First-principles data

| Compound | Space group | System | Theory | Remark | Result |
|---|---|---|---|---|---|
| Sc₂SiTe | R-3m, no. 166 | (10-10) biaxial strain, ε∥ = +2%, ε⊥ = 0 | HSE | - | lowest optical phonon frequency at Γ (imaginary shown as negative) 114.0 1/cm |
| BaTiNb₂O₈ | P-3m1, no. 164 | +3% [11-20] uniaxial strain, lateral dimensions fixed | GGA-PBEsol | without LO-TO splitting | highest phonon wavenumber at q = 0 (without LO–TO splitting) 918 1/cm |
| calcium metavanadate | C2/m, no. 12 | - | GW (G0W0 from r2SCAN) | - | theoretical E_gap 5.12 eV |
| Hf₃Te₂ | I4/mmm, no. 139 | (001) biaxial strain, ε∥ = +1.5%, ε⊥ = 0 | optB88-vdW | doubtful | strain energy per atom 7.436 meV atom⁻¹ |
| Sr₂BaAl | P4mm, no. 99 | - | MS1 | - | heat of formation -0.06 eV atom⁻¹ |
| TaAlSeCl₄ | C2, no. 5 | - | r²SCAN | - | average Al-site bond length (10 nearest neighbors) 3.424 Å |
| ZrV₂N | P4/nmm, no. 129 | - | r²SCAN | - | volume 13.0 Å3/atom |
| Pb₄Se₃Te | R-3m, no. 166 | - | PET-MAD-S 1.6 (machine-learned potential) | - | volume 31.0 Å3/atom |
| CsCoS₂ | Immm, no. 71 | - | MACE-MPA-0 (machine-learned potential) | doubtful: it relaxed to a cell whose proportions differ from the given one's by over 8% | volume 28.1 Å3/atom |
| TaNiGa | P-62m, no. 189 | - | SCAN | - | theoretical E_gap 0.00 eV |
| Cd₃SSeTe | Cm, no. 8 | - | GGA-PBEsol | - | heat of formation -0.52 eV atom⁻¹ |
| Ni₅SbTe₂ | I4/mmm, no. 139 | at a pressure of 8 GPa | r2SCAN+rVV10 | - | volume 15.2 Å3/atom |
| KLiZn3O4 | Cm | - | GGA-PBEsol | - | volume 12.2 Å3/atom |
| In₂GaAsPSb | Cm, no. 8 | - | optB86b-vdW | - | theoretical E_gap 0.00 eV |
| Sr2AlO4 | I4/mmm | - | r²SCAN | - | volume 12.8 Å3/atom |
| CuSnBi | P6₃mc, no. 186 | at a pressure of 4 GPa | LAK | - | volume 25.4 Å3/atom |
| cubic BaMoO₃ | - | +1% [001] uniaxial strain | WC | - | theoretical E_gap 0.00 eV |
| SiSn | Pmm2, no. 25 | - | HISS | - | theoretical direct gap Eg,dir 1.200 eV |
| HfNb₃CN₂ | Imm2, no. 44 | - | GGA-PBEsol | - | volume 12.3 Å3/atom |
| 3R-tantalum disulfide | R3m, no. 160 | - | optPBE-vdW | - | D(E) averaged from about 0.2 eV below to about 0.2 eV above EF 0.817 states/eV per atom; mean Fermi speed 2.460 10⁵ m/s |
| Pb₆S₅ | C2/m, no. 12 | - | r²SCAN | - | distance from sulfur to the closest atom in its first coordination shell 2.939 Å; d_max from S to its first coordination shell 3.000 Å |
| Hf2PtS6 | P-3m1 | +2% uniaxial strain along [11-20], other dimensions held | HSE06+D3 | - | theoretical direct gap Eg,dir 2.193 eV; strain energy per atom 4.152 meV atom⁻¹; applied uniaxial stress (σ > 0 for tension) 3.186 GPa |
| GaNbO4 | Pnc2 | - | HISS | doubtful | directionally averaged hole effective mass (harmonic mean) 1.719 m0 |
| MgCu₂S₂Se | I-4m2, no. 119 | - | PET-MAD-S 1.6 (machine-learned potential) | - | C44 21.71 GPa; VRH Poisson's ratio 0.388; polycrystalline longitudinal sound velocity 4.823 km/s; isotropic aggregate VS 2.066 km/s; Debye temperature from elastic constants 256.2 K |